Simulation summary

| Crystal | Case | Method | Remark | Result |
|---|---|---|---|---|
| amorphous Zr–Ta (63 at.% Zr and 37 at.% Ta) | - | r2SCAN meta-GGA | a learned potential made the glass; some cells are partly ordered; not converged | thermopower at 300 K 4.8 μV/K |
| an amorphous solid of 6.6% La2O3, 3.5% Nb2O5, 19.4% B2O3, 8.1% SiO2, 62.4% MgO by moles | - | r²SCAN+rVV10 | a learned potential made the glass | mean Born charge (B) 2.12 e; mean Born charge (La) 3.99 e; mean Born charge (Mg) 2.07 e; mean Born charge (Nb) 4.67 e; mean Born charge (O) -1.85 e; mean Born charge (Si) 3.07 e |
| amorphous Sb–S (32 at.% Sb and 68 at.% S) | - | r²SCAN+rVV10 | a learned potential made the glass; its conductivities tend to be high | Cahill-Pohl minimum thermal conductivity at 300 K 0.35 W/(m K); Cahill-Pohl minimum thermal conductivity at high temperature 0.35 W/(m K); longitudinal speed of sound 2.71 km/s; transverse speed of sound 1.48 km/s |
| amorphous GeO (atomic ratio Ge:O = 33.3:66.7) | point defect V_O, mean over sites | HSE06 hybrid DFT | this method failed its lab check; a learned potential made the glass | transition level above valence band (+2/0) 2.59 eV; transition level below conduction band (+2/0) 2.64 eV; transition level above valence band (0/-2) 5.08 eV; transition level below conduction band (0/-2) 0.15 eV |